rubidium calcium neptunium bromide (RbCa₂NpBr₈) (space group P2/m) by r2SCAN+rVV10 -> hole mass 7° off the a-axis 7.6 m_0, valence-band hole effective mass at an angle of 7° to the reciprocal axis c* 26 m_0
KCoPO₄·H₂O (space group Pc) by r2SCAN+U -> energy separation to the next valence band of the same spin 0.04 eV
La₂MgCo₂ intermetallic (space group P4/mbm) by r2SCAN -> ωp 2.03 eV, root-mean-square Fermi velocity 2.64 ×10⁵ m/s, ρλ 34.7 ×10⁻¹⁶ Ω m², smallest intraband plasma frequency 1.98 eV, largest principal value of ωp 2.05 eV, resistivity–mean free path product along the best axis 32.5 ×10⁻¹⁶ Ω m²
La₃CoCu intermetallic (space group P1̄) by r2SCAN -> bulk resistivity times mean free path along the axis where the product is largest 28.6 ×10⁻¹⁶ Ω m²
Mg₂Au₂In intermetallic (space group P4/mbm) by r2SCAN -> stiffness coefficient c11 130 GPa, stiffness coefficient c12 60.1 GPa, stiffness coefficient c13 68.2 GPa, stiffness coefficient c33 80.2 GPa, stiffness coefficient c44 39.8 GPa, stiffness coefficient c66 34.2 GPa
Ba₄In₂Te₂Se₅ (space group P4/mbm) by HSE06 -> calculated band-gap energy 2.66 eV
ruthenium oxide (Ru₂O₅) (space group C2/m) by r2SCAN -> E_form -0.94 eV per atom
beta-CrPO4 (space group Cmcm) by r2SCAN+U -> ⟨q_Bader⟩(Cr) 1.98 e, ⟨q_Bader⟩(P) 3.88 e, ⟨q_Bader⟩(O) -1.47 e